2H-WSe2, W-site Sb by HSE06 (remark: this method missed its lab check) -> acceptor ionization energy (-/0) 0.54 eV, (-/0) level's depth below the conduction band minimum 0.98 eV
2H-MoSe2 in P63/mmc, no. 194, Se-site F by r2SCAN+rVV10 with HSE06 band edges (remark: this method missed its lab check) -> (0/+) level relative to the valence band maximum 0.79 eV, donor ionization energy (0/+) 0.61 eV
Re on Mo's site beside an adatom of H in free-standing monolayer 2H-MoTe2 by HSE06 (remark: the same atoms are lower as another defect; such values missed their lab check) -> (+/2+) level relative to the valence band maximum 0.11 eV, (+/2+) level's depth below the conduction band minimum 1.46 eV, absolute (+2/+1) transition level (vacuum level = 0) -5.11 eV, (0/+) level relative to the valence band maximum 0.70 eV, donor ionization energy (0/+) 0.87 eV, absolute (+1/0) transition level (vacuum level = 0) -4.51 eV
molybdenite (MoS2) in P63/mmc, no. 194, Mo-site K by r2SCAN+rVV10 with HSE06 band edges (remark: not converged with the cell's size; a lower state may be missing) -> (2-/-) level relative to the valence band maximum 0.71 eV, (2-/-) level's depth below the conduction band minimum 0.77 eV
α-Al2O3 in R-3c, Sn on Al's site by HSE06 (remark: the host's gap may be too narrow; this method missed its lab check) -> (-/+) level relative to the valence band maximum 5.82 eV, (-/+) level's depth below the conduction band minimum 2.29 eV
zinc-blende BN, interstitial Ni by HSE06 (remark: a lower state may be missing; less sure for a partly filled d or f shell; a charge may not be stable; the host's gap may be too narrow; this method missed its lab check) -> (2-/0) level relative to the valence band maximum 5.51 eV, (2-/0) level's depth below the conduction band minimum 0.28 eV
substitutional S on the Mo site of freestanding single-layer Janus MoSSe (2H phase) by dielectric-dependent range-separated hybrid r2SCAN (remark: an unsure charge correction; such values missed their lab check) -> (2-/-) level relative to the valence band maximum 2.78 eV, (2-/-) level's depth below the conduction band minimum -0.19 eV, absolute (-1/-2) transition level (vacuum level = 0) -3.56 eV
HfZrO4 in Cmmm, no. 65, Hf-site P by DD-RSH-CAM (remark: this method missed its lab check) -> (-/+) level relative to the valence band maximum 4.40 eV, (-/+) level's depth below the conduction band minimum 2.05 eV
ZnO, Zn-site Re by HSE06 (remark: spin-orbit coupling matters here, and is left out; less sure for a partly filled d or f shell; a charge may not be stable; the host's gap may be too narrow) -> (3+/4+) level relative to the valence band maximum 0.04 eV, (3+/4+) level's depth below the conduction band minimum 2.51 eV
YAG (Y3Al5O12) in Ia-3d, As on Y's site by HSE06 (remark: the host's gap may be too narrow) -> (0/2+) level relative to the valence band maximum 1.60 eV, (0/2+) level's depth below the conduction band minimum 4.69 eV
argutite (GeO2), Ge-site Ru, lowest-energy configuration for each charge state by r²SCAN (remark: not checked against measurements) -> (0/+) level relative to the valence band maximum 0.31 eV, ∂(ε(+1/0) − E_VBM)/∂P -2 meV/GPa, pressure coefficient of EC − ε(+1/0) 53 meV/GPa
m-HfO2, Hf-site Li, μ_tot(q = +2) = 3 μB, μ_tot(q = +1) = 2 μB by r²SCAN (remark: the same atoms are lower as another defect; the spin is unsure; one charge would lose its carrier to a band; depends on the cell's size; the host itself traps this carrier about as well; this method missed its lab check) -> (+/2+) level relative to the valence band maximum -0.18 eV, (+/2+) level's depth below the conduction band minimum 4.76 eV